Calculated properties

compound & symmetry & case & theory & remark & result \\
\hline
InGa$_7$Se$_7$S & P3m1, no. 156 & +2% [11$\bar{2}$0] uniaxial strain & PBE0@PBE & - & theoretical lowest direct band-gap energy E$_{dir}$ 1.918 eV \\
PbSi3C2Ge2 & P3m1 & - & MACE-MPA-0 (machine-learned potential) & - & formation energy per atom 0.17 eV atom⁻¹ \\
NbWO$_4$ & Cmmm, no. 65 & biaxial ε$_∥$ = -2.4%, (100) plane & DFT-PBE & - & mean density of states in a window of roughly ±0.2 eV centred on E$_F$ 0.447 states/eV per atom; E$_{strained}$ − E$_{unstrained}$ 27.29 meV per atom; ⟨σ$_∥$⟩ (tension positive) -16.88 GPa \\
Ta2VMoP4 & Pm & - & DFT-PBEsol & - & mean density of states in a window of roughly ±0.2 eV centred on E$_F$ 0.390 states/eV per atom \\
PbGeBi$_2$ & P3m1, no. 156 & - & DFT-HSE06 & - & theoretical energy gap 0.00 eV \\
MgBi & P$\bar{6}$m2, no. 187 & biaxial ε$_∥$ = +2%, (0001) plane & DFT-r2SCAN & doubtful: it relaxed to a cell whose proportions differ from the given one's by over 8% & mean density of states in a window of roughly ±0.2 eV centred on E$_F$ 0.613 states/eV per atom; mean Fermi speed 8.453 10⁵ m/s; E$_{strained}$ − E$_{unstrained}$ -0.493 meV per atom; ⟨σ$_∥$⟩ (tension positive) -0.285 GPa \\
PbCaHf2O6 & P4/mmm & - & DFT-PBE & - & theoretical energy gap 3.22 eV \\
MgCdTe$_2$ & P3m1, no. 156 & - & DFT-PBE & - & theoretical energy gap 1.39 eV \\